First-principles data

At the ωB97X-D3(BJ) level, gaseous SnMe3(CF3)⁻ (doublet, anion of: trimethyl(trifluoromethyl)tin) (remark: the ion is at best metastable) shows a highest Hirshfeld-integrated spin density on a single methyl ligand of 0.23 and a Hirshfeld spin population of the trifluoromethyl group of 0.22.
According to r2SCAN+rVV10, Mo(C6H6)2 adsorbed on a full inhibitor layer of aniline (bound by aniline + OH* → C6H6N* + H2O; 4.5 per nm²), less one molecule per cell, on amorphous Al₂O₃ surface bearing 7.2 OH groups per nm² (A = 1.11 nm² per cell) (remark: one patch of a glass that a learned potential made; the slab has a lower form) has a shortest intermolecular H···H contact (molecule to inhibitor) of 2.37 Å, a vertical distance of the precursor's Mo above the undisturbed layer's highest heavy atom of 2.4 Å and a sum of the Bader net atomic charges over the adsorbed molecule of 0.00 e.
At the r2SCAN meta-GGA level, amorphous Ru₃₇Ta₃₇N₂₆ with one Ru atom replaced by Au (sample mean, one value per site) (remark: not checked against measurements; a learned potential made the glass; only 1 site gave a value; sites were chosen for an easy hop of the host's atom) shows a migration barrier into a neighboring Ru vacancy of 0.16 eV and a relative activation energy for vacancy hopping vs Ru (barrier difference less binding) of -0.84 eV.
At the ωB97M-V/SMD//B3LYP-D4 level, the intermediate in the aqueous cleavage of the B-O bond of [B(OH)F2-OSiH3]⁻ (a cluster model of borosilicate glass) by HF with H3O⁺ (3 further explicit waters, etchant at 1 mol/L, its parts already together, dissociative path; at this point: with the bond broken and nothing in its place) shows a Wiberg bond order (WBO) of the boron–oxygen bond to the leaving group of 0.07, a charge of the central B in Knizia's intrinsic atomic orbital scheme of 1.12 e and a partial charge on the leaving oxygen from intrinsic atomic orbital analysis of -0.88 e.